DFT results

crystal, space group, case, functional, remark, electron affinity χ [eV], experiment
Sc2Te3, Immm, "(011) surface, ending in Te over Sc, Te and Sc, from the bulk band edges", HSE06, -, 4.59, -
Cs2ReO3Cl3(0 0 1), Pnma, "terminated by CsOCl2 over Cs, from the bulk band edges", r²SCAN+rVV10, -, 3.50, -
Cs2PtH6(3 3 1), Fm-3m, "terminated by 2 H over Cs, from the bulk band edges", r2SCAN, -, 1.31, -
ordered Sn0.5Ge0.5Te(10-11), R-3m, "terminated by half a layer of Ge over Te, from the bulk band edges", r²SCAN+rVV10, -, 4.06, -
ScNbCo2Bi2(0 1 0), Pmn21, "terminated by ScBi over Co, from the bulk band edges", HSE06, -, 2.98, -
K2AgBi(1 1 0), Cmcm, "terminated by K over Bi, from the bulk band edges", r²SCAN+rVV10, -, 1.46, -
ordered Ba0.25Sr0.75S(1 1 1), P4/mmm, "terminated by SrS over SrS and SrS, from the bulk band edges", r²SCAN+rVV10, -, 2.15, -
Ba3SrMo4O16, P1, "(01-1) surface, ending in BaSr over 2 O, from the bulk band edges", r2SCAN, -, 1.74, -
C12H10Cl3N2Sb(1 -1 0), P-1, "terminated by H over Cl, from the bulk band edges", HSE06, -, 3.50, -
Y3ScO6(1 0 0), Cmc21, "terminated by Y over 2 O, from the bulk band edges", HSE06, -, -0.80, -
tin(II) iodide(0 0 1), C2/m, "terminated by I over Sn, from the bulk band edges", HSE06, -, 3.65, -
4H-zinc sulfide(10-10), P63mc, "terminated by half a layer of Zn2S2 over ZnS, from the bulk band edges", r2SCAN, -, 3.68, "ZnS (zincblende, F-43m): electron affinity = 3.9 eV"
K2OsCOBr5, Pnma, "(011) surface, ending in O over KBr, from the bulk band edges", HSE06, -, 4.63, -
barium digermanate(1 3 3), Cmce, "terminated by 2 O (out of Ba2O10) over Ba2O8 (out of Ba2O10) and 4 Ge, from the bulk band edges", r2SCAN, -, 4.21, -
Ag2GeTe2S, Cmc21, "(100) surface, ending in Te over Ag, from the bulk band edges", HSE06, -, 4.56, -
Ag2ZrF6(1 0 1), P42/mnm, "terminated by AgF over F, from the bulk band edges", r2SCAN, -, 3.66, -
rhombohedral AgBiSe2, R-3m, "(10-14) surface, ending in AgBiSe2 over AgBiSe2, from the bulk band edges", HSE06, -, 3.99, -
BaTe, Pm-3m, "(100) surface, ending in half a plane of Te over Ba, from the bulk band edges", HSE06, -, 4.50, "BaTe (cubic, Fm-3m): electron affinity = 1.43 eV (298 K)"
Bi2AlSe2BrCl4(0 1 0), P-1, "terminated by Cl over half a layer of Br and Bi, from the bulk band edges", HSE06, -, 5.08, -
osmium tetrabromide(0 0 1), Pbca, "terminated by 2 Br over Os, from the bulk band edges", r²SCAN+rVV10, -, 6.05, -
Cu4Mo5O17(1 -1 0), P-1, "terminated by O over Cu, O and 2 O, from the bulk band edges", HSE06, -, 4.76, -
ditellurium pentoxide(1 0 2), P21, "terminated by O (out of TeO) over Te (out of TeO), O (out of 3 O), O (out of TeO), Te (out of TeO), 2 O (out of 3 O), O (out of TeO), Te (out of TeO) and 3 O, from the bulk band edges", HSE06, -, 5.13, -
Tb2CuGe4O12, P-1, "(010) surface, ending in O over Ge, O and O, from the bulk band edges", HSE06, 4f levels left out, 4.39, -
Ba4Si3Br2(0 1 0), P21/c, "terminated by Ba over Ba and Ba, from the bulk band edges", r²SCAN+rVV10, -, 2.43, -
indium oxyfluoride(0 1 1), Fddd, "terminated by half a layer of F over O, from the bulk band edges", r2SCAN, -, 5.05, -
LiGeTaO5(1 1 0), C2/c, "terminated by Ge over LiO2, from the bulk band edges", HSE06, -, 2.95, -
monoclinic lithium manganese sulfate(0 1 1), -, "terminated by O over Li, O, S and O, from the bulk band edges", r²SCAN+U, -, 1.97, -
harmunite (calcium ferrite), -, "(0 0 1) face, terminated by O over O and Ca, from the bulk band edges", r²SCAN+U, -, 3.94, -
rubidium magnesium chloride(10-12), P63/mmc, "terminated by half a layer of Cl over Mg, from the bulk band edges", HSE06, -, 1.91, -
CaNiSi2O6, C2/c, "(010) surface, ending in half a plane of O over Ca, from the bulk band edges", r²SCAN+U, -, 2.42, -
aluminum titanate(1 1 0), Cmc21, "terminated by 2 O over O, from the bulk band edges", r2SCAN, -, 3.56, -
Lu3Al5O12, Ia-3d, "(110) surface, ending in half a plane of Al over O, from the bulk band edges", r2SCAN, -, 2.00, -